Within WC, V3Nb in P4/mmm is found to have an electronic density of states near the Fermi level (within about 0.2 eV) of 1.755 states/eV per atom and a Fermi-surface average of v_F of 3.476 10⁵ m/s.
TiNbZn2 in P4/mmm (-1% axial strain in the [100] direction) was studied in HSE12, where its electronic density of states near the Fermi level (within about 0.2 eV) equals 0.421 states/eV per atom, its Fermi-surface average of v_F equals 5.731 10⁵ m/s, its ΔE vs. the undeformed cell equals 0.748 meV atom⁻¹ and its uniaxial stress σ (positive in tension) equals -1.351 GPa.
TiAl in P21/m was studied in HSEsol, where its electronic density of states near the Fermi level (within about 0.2 eV) equals 0.572 states/eV per atom.
Within BEEF-vdW, RhIn2 in Fm-3m is found to have an electronic density of states near the Fermi level (within about 0.2 eV) of 0.552 states/eV per atom, a Fermi-surface average of v_F of 8.024 10⁵ m/s, a G_VRH of 26.00 GPa, an isotropic Young's modulus in the Voigt–Reuss–Hill (VRH) scheme of 70.62 GPa, a C11 of 117.8 GPa and a C12 of 65.61 GPa.